Calculated properties

## Ag grain-boundary diffusion in the (11-21)[1-100] symmetric tilt GB of HCP Ru
GGA-PBEsol results
remark: the same calculation in r2SCAN missed its lab check
migration barrier of the pair of substitutional Ag and a vacancy on Ru sites (along [1-100]): 1.75 eV
migration barrier of the pair of substitutional Ag and a vacancy on Ru sites (along [11-2-6]): 1.75 eV